Calculated properties

crystal  symmetry  system  functional  remark  result
AuSrBa2  P4/mmm  La replacing Ba (LaBa), 1 in 16  MACE-MPA-0 (machine-learned potential)  -  substitution energy E_sub 0.23 eV
InAuNi2  Fm-3m  -  PBEsol+DMFT  -  maximum dynamically screened moment of a d shell in the paramagnetic state 0.100 μB; max. instantaneous d moment 0.966 μB; quasi-particle mass in units of the bare band mass 1.503
Ta2Hf2C3N  Pmmm  neutral missing Hf atom (VHf) (next to 4 C and 2 N), 32-atom cell, from the pure elements  r²SCAN+SOC  doubtful: it includes the strain energy of another functional's geometry  formation energy E_f 5.49 eV
AlSr (11-20) surface  R-3m  6.7 Å film  DFT-PBEsol  -  vacuum work function 3.17 eV
Mg3Nb6O11  P-3m1  Br substituting for O (next to 1 Mg and 3 Nb), 1 in 22  DFT-r2SCAN  doubtful  total magnetic moment per cell 0.055 μB; maximum site-projected spin moment 0.031 μB
Ir2La5Sb  Fmmm  neutral missing Sb atom (VSb), 32-atom cell, from the pure elements  DFT-PBEsol  -  formation energy E_f 3.36 eV
Ga3InAlP5  Cm  -  MACE-MPA-0+D3(BJ) (machine-learned potential)  -  volume 21.3 Å^3/atom
V2Nb (10-10) surface  P63/mmc  8.7 Å film  HSE12s  doubtful: it includes the strain energy of another functional's geometry  surface energy γ 2.86 J/m2